First-principles data

Within r2SCAN+rVV10, plutonium tetrachloride [P2/c] is found to have a mean Bader charge (Pu) of 2.24 e and a mean Bader charge (Cl) of -0.56 e.